Computed values

crystal	symmetry	functional	result
colquiriite-type LiCaCrF$_6$	-	r2SCAN+U	electron effective mass 24.00 electron masses
TlLaSeS	R3m, No. 160	r2SCAN+rVV10 shifted to the HSE06 gap	refractive index at 589 nm (across c) 2.86; refractive index at 589 nm (along c) 2.87
RaSrF$_4$	I4$_1$/amd, No. 141	HSE06	calculated band gap 8.1 eV
C$_5$H$_5$BF$_4$KNO	Pbcm, No. 57	r2SCAN+rVV10	electron effective mass 20.00 electron masses
SrPdPtIn$_5$	Imm2, No. 44	r²SCAN	field gradient Vzz (Sr) 6.11 ×10²¹ V/m²; field gradient's asymmetry (Sr) 0.22; quadrupole coupling size (Sr) 45.1 MHz; highest NQR line (Sr) 7.48 MHz; field gradient Vzz (Pd) 1.63 ×10²¹ V/m²; field gradient's asymmetry (Pd) 0.49
CrMnP	P$\bar{6}$2m, No. 189	r²SCAN	mean interband ε2 from 800 to 2500 nm 27
SrAgAu2Ga2	P-3m1	r²SCAN	states at the Fermi level 0.34 per eV per atom
GeBrCl	P$\bar{1}$, No. 2	r2SCAN+rVV10	electron density of states mass 2.6 m_e; effective density of conduction states at 300 K 1.1e+20 per cm³; distance to the next conduction band 0.49 eV; hole mass 1.2 m_e; hole density of states mass 2.3 m_e; effective density of valence states at 300 K 8.5e+19 per cm³
BaMnAm$_2$S$_5$	I4/mcm, No. 140	r²SCAN	magnetic moment 1.9 μB per atom
LuGaO$_3$	P6$_3$/mmc, No. 194	r²SCAN	mean Bader charge (Lu) 2.22 e; mean Bader charge (Ga) 1.97 e; mean Bader charge (O) -1.40 e
ZrTi2Se6	C2/m	HSE06	calculated least direct gap 0.44 eV; calculated band gap with spin-orbit coupling 0.06 eV; calculated least direct gap with spin-orbit coupling 0.26 eV
rock-salt ytterbium monoselenide	Fm$\bar{3}$m, No. 225	r2SCAN+rVV10	wavelength (dip in reflectance) 510 nm; reflectance (dip in reflectance) 15 %
Mg$_2$Au$_4$ZnAl	R$\bar{3}$m, No. 166	r²SCAN	formation energy -0.5 eV per atom
Y$_3$MgAg	Cmcm, No. 63	r²SCAN	log moment slope with log volume 0.13; hydrostatic bulk modulus 50.0 GPa
Rb$_2$Li$_{14}$Pd$_3$O$_{14}$	Immm, No. 71	r²SCAN	volume 10 Å³ per atom
MgZrFe$_4$	F$\bar{4}$3m, No. 216	r²SCAN	permittivity at 633 nm (ε1) -0.83; permittivity at 633 nm (ε2) 22
K$_2$PdO$_2$	Immm, No. 71	r²SCAN	mean Bader basin volume (K) 17.5 Å³; mean Bader basin volume (Pd) 17.7 Å³; mean Bader basin volume (O) 13.9 Å³
CaLaFeCrO$_6$	Pc, No. 7	r2SCAN+U	formation energy -2.7 eV per atom
LiSrB$_9$O$_{15}$	R3c, No. 161	r²SCAN	electron density of states mass 0.62 m_e; effective density of conduction states at 300 K 1.2e+19 per cm³; distance to the next conduction band 1.08 eV; hole mass 15 m_e; hole density of states mass 17 m_e; effective density of valence states at 300 K 1.8e+21 per cm³
K$_4$La$_3$InO$_8$	R$\bar{3}$m, No. 166	r²SCAN	hole mass (in the ab plane) 1.7 m_e; hole mass (along c) 5.3 m_e
MgTiPd$_2$Cu$_2$Al$_2$	P$\bar{4}$m2, No. 115	r²SCAN	colour CIELAB (L*) 75; colour CIELAB (a*) 1; colour CIELAB (b*) -5; colour CIELAB (C*) 5
CoNiAs$_4$	P2/m, No. 10	r²SCAN	interband ε2 (3 eV) 23; interband ε2 (5 eV) 10
NaCu$_3$TiTe$_4$	P$\bar{4}$3m, No. 215	r2SCAN+rVV10	mean Bader basin volume (Na) 9.6 Å³; mean Bader basin volume (Cu) 17.8 Å³; mean Bader basin volume (Ti) 11.3 Å³; mean Bader basin volume (Te) 41.5 Å³
Tl$_3$LaNd$_2$Te$_6$	C2/m, No. 12	r2SCAN+rVV10	electron mass (along a) 0.44 m_e; electron mass (along b) 0.48 m_e; electron mass (normal to the ab plane) 2.6 m_e
NaAgTe$_2$Se$_4$	I$\bar{4}$2m, No. 121	HSE06	calculated band gap with spin-orbit coupling 0.00 eV
Eu(OH)Cl	P6$_3$mc, No. 186	r²SCAN	energy above hull 0.0 meV/atom; cohesive energy 4.46 eV/atom; density 4.72 g/cm³
CaMgBi$_2$	I4/mmm, No. 139	r2SCAN+rVV10	interband ε2 (3 eV) 23; interband ε2 (5 eV) 7.0
Ga$_2$GeS$_4$	Cccm, No. 66	r2SCAN shifted to the HSE06 gap	refractive index at 589 nm (along a) 3.05; refractive index at 589 nm (along b) 3.20; refractive index at 589 nm (along c) 3.16
Y$_5$CuTe$_4$	I4/m, No. 87	r2SCAN+rVV10	electrons per atom (filled shells, Y 4d) 2.2; band centre from the Fermi level (filled shells, Y 4d) -2.56 eV; electrons per atom (filled shells, Cu 3d) 9.6; band centre from the Fermi level (filled shells, Cu 3d) -3.16 eV; electrons per atom (filled shells, Te 5s) 1.6; band centre from the Fermi level (filled shells, Te 5s) -12.45 eV
La$_2$MgCoSb	P4/mmm, No. 123	r2SCAN+rVV10	shear modulus 37.0 GPa; Young's modulus 92.1 GPa; Poisson ratio 0.24; density 6.16 g/cm³; hydrostatic bulk modulus 59.9 GPa; universal anisotropy index 0.13
CrSnO$_4$	I$\bar{4}$m2, No. 119	r2SCAN+U	mean Bader basin volume (Cr) 7.2 Å³; mean Bader basin volume (Sn) 10.2 Å³; mean Bader basin volume (O) 13.8 Å³
Pd$_2$PtBi	P4/mmm, No. 123	r²SCAN	resistivity times mean free path along worst axis 11.7 ×10⁻¹⁶ Ω m²